{"compound": "hexagonal LiO", "space_group": "No. 194", "system": "titanium-on-lithium substitution (Ti_Li) (site 2 of 2), 1 in 16", "method": "r2SCAN meta-GGA", "net spin magnetic moment per cell [μB]": 3, "largest atomic spin magnetic moment [μB]": 0.427}
{"compound": "UOS", "space_group": "P4/nmm", "system": "Cl substituting for S, 1 in 8", "method": "r2SCAN meta-GGA", "net spin magnetic moment per cell [μB]": 16.95, "largest atomic spin magnetic moment [μB]": 2.127}